[MoO2(O2)2]²⁻ dianion in the aqueous phase, roughly pentagonal pyramidal, singlet, ligand bound by 4 O; ligand, in any protonation state: peroxide; B3LYP-D4/C-PCM with no outer waters; highest ν_harm: 929 cm^-1